C<sub>2</sub>Eu (C2/c); r2SCAN+SOC; average DOS within approximately ±0.2 eV of the Fermi level: 1.664 states/eV per atom; largest on-site spin moment: 6.333 μ_B; largest single-atom μ<sub>orb</sub> (magnitude): 0.468 μ_B
Fe<sub>7</sub>Ni<sub>2</sub>Rh (P3m1); GGA-PBEsol (remark: doubtful); cell volume per atom: 11 Å³ per atom
Y3ZrIr2Rh2 (P4mm); optPBE-vdW (remark: doubtful: it includes the strain energy of another functional's geometry); E<sub>form</sub>: -0.9 eV atom⁻¹
PuSe<sub>2</sub> (P4/nmm), (001) plane strained biaxially by +1.5%, remaining dimensions unchanged; HSE; magnetic moment per atom: 1.7 μ_B/atom
MgAl10O16 (R3m); r²SCAN; cell volume per atom: 9 Å³ per atom
FeMnSi<sub>4</sub> (P4/mmm); WC; magnetic moment per atom: 0.1 μ_B/atom
Mo<sub>3</sub>S<sub>2</sub>Se<sub>2</sub>Te<sub>2</sub> (Cm); r2SCAN+rVV10; hole effective mass m<sub>h</sub>* harmonically averaged over directions: 0.994 m₀
InV<sub>5</sub> (Cmmm); HSE; E<sub>form</sub>: 0.0 eV atom⁻¹